First-principles data

| Crystal | Space group | System | Functional | Result | measured |
|---|---|---|---|---|---|
| lanthanum iridium tantalum oxide (La2IrTa3O12) | P-31m | (20-21)-oriented surface | DFT-r2SCAN | surface energy per unit area 0.99 J m⁻² | - |
| dititanium carbide (Ti2C) | P-3m1 | compare: mixture | DFT (LDA) | computed Kohn–Sham gap in the local-density approximation (LDA) 0.00 eV | - |
| ordered Hf0.5Ti1.5S3 | R-3 | - | r²SCAN+rVV10 | bulk modulus 87 GPa | - |
| indium titanium niobium nitride (In2Ti2Nb2N3) | P-3m1 | - | DFT-r2SCAN | computed electronic band gap 0.00 eV | - |
| Al7Ga8Ag16PrSe32 | P1 | - | HSEsol | formation energy -0.67 eV/atom | - |
| intermetallic Pd4Al3Sn | P21 | - | DFT-PBEsol | formation energy -0.80 eV/atom | - |
| GdLiGeSiN4 | I-4 | (102)-oriented surface | DFT-r2SCAN | surface energy per unit area 1.83 J m⁻² | - |
| cobalt titanium tantalum oxide (CoTi3TaO10) | P-1 | - | r²SCAN+U | site magnetic moment (max.) 2.94 Bohr magnetons; saturation magnetization 0.00 T; lowest energy among non-FM spin configurations, referenced to FM -140.3 meV per magnetic atom | - |
| nickel zirconium bromide (NiZr19Br19) | R-3 | - | r²SCAN+rVV10 | net magnetization 0.00 μB per atom | - |
| lithium bismuth selenide (Li7BiSe2) | Ibam | - | r²SCANh | net magnetization 0.00 μB per atom | - |
| strontium gallium oxide (Sr3Ga2O6) | I4/mmm | - | DFT-r2SCAN | net magnetization 0.00 μB per atom | - |
| cesium zinc iodide (CsZnI3) | Cmc21 | - | DFT-HSE06 | computed electronic band gap 4.09 eV | - |
| actinium aluminum telluride (Ac3AlTe6) | Cmc21 | - | DFT-r2SCAN | formation energy -1.57 eV/atom | - |
| lanthanum antimonide (LaSb) | P63/mmc | - | r²SCAN+rVV10 | ρ 5.04 g/cm³; formation energy ΔEcp relative to the most competing phases 303 meV/atom; energy of cohesion 4.71 eV/atom | LaSb (Fm-3m): cohesive energy 913 kJ/mol (heats of formation) |
| PbIn2Ti3Hf4B6N2 | P3m1 | - | DFT-r2SCAN | V/N 13.3 Å³/atom | - |
| anti-bixbyite magnesium nitride | - | (111)-oriented surface | DFT-r2SCAN | ionization energy 3.51 eV | - |
| Zr2GeO6 | I41/a | - | DFT-r2SCAN | formation energy -3.10 eV/atom | - |
| strontium aluminum silicide (Sr3Al10Si2) | I4/mmm | - | DFT-r2SCAN | ρ 3.02 g/cm³; formation energy ΔEcp relative to the most competing phases 38 meV/atom; energy of cohesion 3.63 eV/atom; density of states at the Fermi energy 0.29 per eV per atom | - |
| GaKGeSe4 | I-4 | - | r²SCAN+rVV10 | V/N 29.6 Å³/atom | - |
| intermetallic RuRh | P-3m1 | - | DFT-r2SCAN | ρ 12.43 g/cm³; formation energy ΔEcp relative to the most competing phases -2 meV/atom; energy of cohesion 5.88 eV/atom; density of states at the Fermi energy 1.02 per eV per atom | - |
| hafnium silicide (Hf5Si3) | P63/mcm | - | DFT-r2SCAN | rigidity modulus 96 GPa; elastic modulus 236 GPa | - |
| Mg12C15H16Cl24 | P3 | - | DFT-r2SCAN | ρ 2.00 g/cm³; formation energy ΔEcp relative to the most competing phases 43 meV/atom; energy of cohesion 4.23 eV/atom | - |
| sodium tantalum oxide (NaTaO3) | R-3c | - | r²SCAN+U | net magnetization 0.00 μB per atom | - |
| Ga16La8O35Te | Cm | - | r²SCANh | V/N 13.9 Å³/atom | - |